Calculated properties

We ran r²SCAN on MgZnO2 [P-3m1] (+2.4% uniaxial strain along [11-20]) and found that its a-axis lattice constant is 2.999 angstrom, its cell parameter along the c axis is 14.61 angstrom, its D_calc is 5.248 g/cm³, its average nearest-neighbour interatomic distance is 2.094 angstrom, its minimum first-shell distance around Mg is 2.084 angstrom and its distance from Mg to its farthest first-shell neighbor is 2.138 angstrom.
When ordered In0.5Al0.5YN2 [P-4m2] is calculated with HSEsol, the calculated direct gap Eg,dir is 1.826 eV.
When Fe2CoMn [Cmcm] is calculated with PET-OMat-S (machine-learned potential), the average volume per atom is 10.2 A^3/atom.
When ordered Cd0.75Zn0.25Te0.5Se0.5 [Pm] ((001) plane strained biaxially by -0.75%) is calculated with PBEsol, the conduction-band effective mass is 0.06 m_e.
When Ga6AlSb7 [Imm2] (+1% biaxial strain in the (001) plane) is calculated with r²SCAN, the a-axis lattice constant is 4.391 angstrom, the b lattice parameter is 30.70 angstrom, the cell parameter along the c axis is 6.080 angstrom, the D_calc is 5.257 g/cm³, the average nearest-neighbour interatomic distance is 2.667 angstrom and the minimum first-shell distance around Sb is 2.664 angstrom.
We ran MEAM (force field) on MnFeCo3Ni3 [R-3m] (+1.5% biaxial strain in the (0001) plane) and found that its average volume per atom is 11.4 A^3/atom.
We ran GLLB-SC on lead scandium tantalate (Pb2ScTaO6) [P4/mmm] (at 8 GPa) (remark: doubtful) and found that its hole conductivity effective mass (directional harmonic mean) is 0.610 m_e.
When Li2NF [P-6m2] (at 5 GPa) is calculated with PBEsol, the DOS near EF (about ±0.2 eV) is 0.101 states/eV per atom.
We ran r²SCAN on Hf3CN2 [C2/m] and found that its a-axis lattice constant is 10.69 angstrom, its b lattice parameter is 3.223 angstrom, its cell parameter along the c axis is 9.086 angstrom, its D_calc is 13.49 g/cm³ and its average nearest-neighbour interatomic distance is 2.265 angstrom.
When W2MnFe [P4/mmm] (on the lattice of V2MnFe) is calculated with LAK, the DOS near EF (about ±0.2 eV) is 0.639 states/eV per atom, the spin polarization around the Fermi energy is 20.06 % and the largest on-site spin moment is 2.103 μ_B.
We ran PBE on Hf3ZrO8 [P-4m2] (-1% biaxial strain in the (100) plane) and found that its calculated direct gap Eg,dir is 4.313 eV.
We ran PBEsol on Pb2Si6CGe7 [P3m1] (at 1.5 GPa) and found that its DOS near EF (about ±0.4 eV) is 0.209 states/eV per atom.
When MoFeGa2Ge2 [P-4m2] (-1.6% uniaxial strain along [100]) is calculated with LDA, the magnetic moment per atom is 0.33 μB per atom.
Experimentally, unstrained SiC (4H, P63mc) has a band gap of 3.23 eV (approximate). When silicon carbide (SiC) [P3m1] (uniaxial [0001] strain of +3%, laterally clamped) is calculated with HSE06@PBE, the calculated band gap is 2.59 eV.
We ran SevenNet-l3i5 (machine-learned potential) on MgHgAsBr [P3m1] and found that its average volume per atom is 31.7 A^3/atom.
When ordered CoGe1.75Si0.25 [C2] is calculated with LDA, the calculated band gap is 0.00 eV.
We ran PBEsol on Li3Ag3I5Br [P3m1] and found that its D_calc is 5.715 g/cm³, its average nearest-neighbour interatomic distance is 2.940 angstrom, its a-axis lattice constant is 4.188 angstrom, its cell parameter along the c axis is 20.26 angstrom and its mean I-site bond distance (CN = 6) is 2.962 angstrom.
When Au4PbSiP4 [Amm2] is calculated with r²SCAN (remark: doubtful: it includes the strain energy of another functional's geometry), the heat of formation is -0.03 eV/atom.
When β-AlCo is calculated with PW91, the average volume per atom is 11.6 A^3/atom.
When Y3BiO4Se2 [Amm2] (+1% (010) biaxial strain, out-of-plane dimension fixed) is calculated with revPBE, the conduction-band effective mass is 0.95 m_e.
When AlBNAs [R3m] ((0001) plane strained biaxially by -1.5%) is calculated with PBE, the average volume per atom is 12.3 A^3/atom.
When scandium tantalate (ScTaO4) [P-4m2] is calculated with PBE (remark: doubtful), the conduction-band effective mass is 0.67 m_e.
When Al2B3N3P2 [Cm] is calculated with r²SCAN, the heat of formation is -0.65 eV/atom.
When ordered AlSe0.5S0.5 [P-6m2] is calculated with HSE06@PBE, the calculated band gap is 1.99 eV.
We ran rev-vdW-DF2 on ordered Sn0.5Ge0.5S0.25Se0.75 [Pm] and found that its average volume per atom is 25.0 A^3/atom.
When a two-dimensional (2D) nanosheet of Tl4O3 is calculated with HSE06@PBE, the calculated band gap is 1.54 eV.
When Hf2Ti2VN5 [I4/mmm] (at 4 GPa) is calculated with r²SCAN, the DOS near EF (about ±0.2 eV) is 0.457 states/eV per atom.
When TiNb3C2N2 [P-6m2] is calculated with PBE, the C33 is 589.4 GPa and the C44 is 64.01 GPa.
When MnFe3 [P4/mmm] ((110) plane strained biaxially by -1%) is calculated with PBE, the DOS near EF (about ±0.2 eV) is 1.100 states/eV per atom, the avg. Fermi velocity vF is 2.615 10⁵ m/s, the spin polarization around the Fermi energy is 48.25 %, the largest on-site spin moment is 2.153 μ_B, the strain energy is 1.693 meV per atom and the average in-plane normal stress (+ tensile, − compressive) is -2.405 GPa.
When W4Mo2Ir3Ag3 [Pm] (-1% biaxial strain in the (001) plane) is calculated with r²SCAN, the calculated band gap is 0.00 eV.
We ran SevenNet-0 (machine-learned potential) on Ti5Cr2N7 [C2/m] (C2/m ordered phase, 38% dissimilar pairs) (remark: without LO-TO splitting) and found that its highest phonon wavenumber at q = 0 (without LO–TO splitting) is 635 cm⁻¹.
We ran WC on a two-dimensional (2D) nanosheet of PbSnS2 (ε_biax = +1.5% in plane) (remark: doubtful) and found that its ionisation energy is 5.00 eV.